Simulation summary

Compound; Symmetry; System; Theory; Remark; Work function change relative to the clean surface [eV]
Mo; Im-3m; solute Au on the (110) surface, unreconstructed, with the step along [1-11], on the vicinal (5 4 -1) surface with terraces 11.5 Å wide, one Au per 8.1 Å of step, with Au as an adatom on the terrace; GGA-PBEsol; converged only to about 0.04 eV; -0.10
Cu (copper); Fm-3m, No. 225; Ge impurity on the (100) surface, substitutional Ge on a mid-terrace top-layer Cu site of unreconstructed vicinal (9 -1 1), 11.4 Å wide terraces, one Ge every 7.6 Å along the [011] step direction; GGA-PBEsol; converged only to about 0.04 eV; 0.02